When TaNbMo$_2$C$_2$ (tantalum niobium molybdenum carbide) (No. 156) is calculated with PET-OMat-S (machine-learned potential), the atomic volume is 13.3 Å³/atom.
We ran PET-OMat-S+D3(BJ) (machine-learned potential) on cubic copper(I) sulfide and found that its bulk modulus K is 128 GPa.
We ran PET-MAD-S 1.6 (machine-learned potential) on SnTi$_2$O$_6$ (tin titanium oxide) (No. 5) and found that its atomic volume is 18.5 Å³/atom.
We ran LDA on a two-dimensional structure of HfSe$_2$Sn$_2$Te$_4$ (fixed Sn$_2$GeTe$_4$Se$_2$ cell) and found that its mean density of states in a window of roughly ±0.2 eV centred on E$_F$ is 0.280 states/eV per atom.
When NbSbO5 (Cc) is calculated with MACE-MPA-0 (machine-learned potential), the bulk modulus K is 113 GPa.
When NaNbS2 (P63/mmc) (+3% biaxial strain in the (10-10) plane, other dimensions held) is calculated with PBE, the minimum optical phonon frequency ω$_{min}$ at the Γ point (imaginary modes negative) is 41.66 cm⁻¹.
We ran PET-OMAD-S (machine-learned potential) on Ge$_3$Si$_4$Sn$_3$ (No. 44) and found that its formation energy per atom is 0.10 eV per atom.
We ran PBEsol on AgNbS$_3$ (silver niobium sulfide) (No. 146) (R3 atomic arrangement with 75% mixed pairs) and found that its ΔE vs. R3c order is -18.11 meV atom⁻¹.
We ran r²SCAN+D3(BJ) on a two-dimensional structure of In$_2$SSe and found that its theoretical energy gap is 1.99 eV.
When the Mg-Ag compound MgAg (No. 166) (ε$_{biax}$ = -4.5% in the (0001) plane) is calculated with r²SCAN+D4, the mean density of states in a window of roughly ±0.2 eV centred on E$_F$ is 0.293 states/eV per atom, the strain energy per atom is 39.05 meV atom⁻¹ and the average in-plane stress (tensile positive) is -8.219 GPa.
We ran r2SCAN on PtNiSi2 (Pmn21) (+1.5% uniaxial strain along [010]) and found that its theoretical energy gap is 0.00 eV.
When bridgmanite (magnesium metasilicate) is calculated with HSE06@PBE, the theoretical minimum direct band gap is 7.894 eV. Experiment gives MgSiO3 (enstatite, Pbca) a band gap of 8.8 eV (300 K, normal-incidence specular reflectance).